Computed values

crystal, case, functional, remark, "absolute IR intensity A per cell (E ∥ surface, both directions summed) [km/mol]"
"hydroxylated α-cristobalite SiO2(101) (single silanols, 4.9 OH/nm²)", "band of the Si-H stretch of SiH3 bonded to O (the higher in wavenumber of 2 such; 2 modes per cell) at the reacting site before the step O-SiH3* + H2O → O-SiH2(OH)* + H2 (earlier: SiH3(NiPr2) binds at O-H and loses NiPr2 as HNiPr2), slab model with a cell area of 1.6 nm²", DFT (PBEsol), "not checked against measurements; rough, from few k-points", 140
unpassivated Si(100) reconstructed into asymmetric dimers with p(2×2) periodicity, "band of the Si-Si stretch of Si bonded to three C and Si (mixed with the motion of the slab's own bonds; one mode per cell) at the reacting site after the step SiMe3Cl → SiMe3* + Cl*, slab model with a cell area of 1.2 nm²", DFT (PBEsol), "not checked against measurements; the product may have lower forms; rough, from few k-points", 13